Computed values

Formula & Case & Functional & Remark & N-H bond length (charge state +2) [Å] & Harmonic N-H stretch wavenumber (charge state +2) [cm-1] & Anharmonic N-H stretch wavenumber (charge state +2) [cm-1] & Harmonic N-D stretch wavenumber (charge state +2) [cm-1] & Anharmonic N-D stretch wavenumber (charge state +2) [cm-1] \\
\hline
Si on N's site with added H near the interface of Si3N4 on the polar faces of GaN & 3.9 Å into the GaN from interface 1, the Ga face, (0001), of GaN against Si3N4 & r2SCAN & one site in one model; its depth differs with its charge; this method missed its lab check & 1.020 & 3351 & 3157 & 2448 & 2345 \\